Calculated properties

crystal & system & functional & remark & Co 2p3/2 binding energy shift relative to the substrate peak [eV] \\
\hline
bare Co(0001) & surface Co atom (bonded to H and 9 Co, and to C of the adsorbate; 0.1 Å above the adsorbate-free surface's top heavy atom) beside reacted Pt(MeCp)Me3 (split into C7H10Pt (on Co) and 2 × CH3 (on Co)), coverage 1.19 per nm² & PBEsol ΔSCF on r2SCAN+rVV10 geometries & its lab check passed, but had no case like this; other products may be lower; about the mean of a spin-split line & -0.11 \\
Si-terminated bare CoSi2(111) surface (outermost trilayer Si-Co-Si) & surface Co atom (bonded to 7 Si, and to Al of the adsorbate; 0.6 Å below the adsorbate-free surface's top heavy atom; one of 3 alike) beside reacted AlMe3 (split into CH3Al (on Co and Si) and 2 × CH3 (on Si)), adsorbed at an areal density of 0.91/nm² & RPBE ΔSCF on r2SCAN+rVV10 geometries & its lab check passed, but had no case like this; other products may be lower & -0.32 \\